## rhombohedral Ga7Te10 (R32), germanium substitutional on tellurium (site 1 of 5), 1 in 20
r2SCAN results
remark: doubtful: it includes the strain energy of another functional's geometry
substitution energy: 2.06 eV

## orthorhombic AlB2P3 (Pmm2), germanium substitutional on aluminum, 1 in 8
HSE06 results
remark: doubtful: it includes the strain energy of another functional's geometry
substitution energy: 1.78 eV